Simulation summary

Formula, Space group, System, Theory, Remark, Result
LiH₂AlCO₅, Imma, -, LDA, -, me* 2.13 m_0
Ge3Si3N8, P-6, "-3% biaxial strain in the (0001) plane, other dimensions held", GGA-PBEsol, doubtful, minimum first-shell distance around Ge 1.795 Å; longest Ge–neighbour distance in the first coordination sphere 1.825 Å